bare monoclinic HfO2(-111), surface Hf atom (bonded to 6 O, and to O of the adsorbate; 0.8 Å below the adsorbate-free surface's top heavy atom) beside intact adsorbed Si(OEt)4, coverage 0.76 per nm² by r²SCAN ΔSCF on r²SCAN+rVV10 geometries (remark: its lab check passed, but had no case like this; less sure for a transition metal in a compound) => core-level Hf 4f7/2 binding-energy shift (relative to the substrate's own line) -0.14 eV, initial-state part of the Hf 4f7/2 shift (relative to the substrate's own line) -0.27 eV, final-state (screening) part of the Hf 4f7/2 shift (relative to the substrate's own line) 0.13 eV